Calculated properties

Q: What does PET-MAD-S 1.6 (machine-learned potential) give for orthorhombic tin carbide (No. 44) (remark: without LO-TO splitting)?
A: The highest phonon wavenumber at q = 0 (without LO–TO splitting) is 939 cm⁻¹.